| formula | space group | functional | calculated band gap [eV] |
|---|---|---|---|
| Cs2InAsTe | Pmna, #53 | DFT-HSE06 | 1.81 |
| Ca2ZnSn | Fm-3m, #225 | DFT-HSE06 | 0.00 |